DFT results

HSE06 ΔSCF on r2SCAN+rVV10 geometries run on dried a-SiO2 with strained, exposed Si atoms and 1.4 free OH groups per nm², O atom (bonded to C, and to Si of the surface) of intact adsorbed tBuCOOH, adsorbed at an areal density of 0.69/nm² (remark: not checked against measurements; one small patch, and a learned potential made the glass; the surface is metastable, as it has a lower form; at best metastable, as a reacted form is lower) finished: core-level O 1s binding-energy shift (relative to O bonded to C in gaseous tBuCOOH) = 1.91 eV
PBEsol ΔSCF on HSE06 geometries run on SiO2 on (001) silicon, O atom (bonded to 2 Si at 1.62 to 1.66 Å with an angle of 156°; 2.5 Å from the defect's centre; 0.3 Å into the amorphous SiO2 from the interface) at an O vacancy (charge 0; 0.5 Å into the amorphous SiO2 from the interface) in a stack (remark: atoms' shifts narrowly missed their lab check; one small model of the interface) finished: O 1s binding energy shift with respect to the same atom without the defect = -0.22 eV, initial-state term of ΔE_B(O 1s) relative to the same atom in the defect-free model = 0.07 eV, final-state component of the O 1s CLS vs. the same atom in the defect-free cell = -0.29 eV